DFT results

## (110)-oriented monoclinic Mo2 V9 surface (C2/m, monoclinic), 4.0 Å film
DFT (PBEsol) results
density of states within about 0.2 eV of the Fermi level: 1.131 states/eV per atom

## tetragonal Mn1 Rh1 Zr2 (P4/mmm, tetragonal)
DFT (r2SCAN) results
remark: doubtful
density of states within about 0.2 eV of the Fermi level: 0.227 states/eV per atom

## (110)-oriented tetragonal Ag1 Cr1 Ti2 surface (P4/mmm, tetragonal), 4.3 Å film
MS0 results
density of states within about 0.2 eV of the Fermi level: 1.105 states/eV per atom

## (110)-oriented tetragonal N5 Sc1 Zr4 surface (I4/m, tetragonal), 5.1 Å film
DFT (r2SCAN) results
density of states within about 0.2 eV of the Fermi level: 0.326 states/eV per atom